Computed values

Sr2Pt2Hg (Immm) by r2SCAN meta-GGA → ρ_calc 10.23 g/cm³, formation energy ΔE_cp relative to the most competing phases 5 meV atom⁻¹, E_coh per atom 3.90 eV per atom, D(E_F) 0.45 per eV per atom